Calculations on a surface Ru atom (bonded to H, 6 Al and 4 Ru; level with the adsorbate-free surface's top heavy atom) beside intact adsorbed Ru(EtCp)2 on clean RuAl(110) slab (areal coverage of 1.00 per square nanometer) with PBEsol ΔSCF on r2SCAN+rVV10 geometries (remark: its lab check passed, but had no case like this; partly dissociated, with a bond stretched by over 18%; at best metastable, as a reacted form is lower) yield a ΔBE(Ru 3d5/2) vs. the substrate peak of -0.04 eV.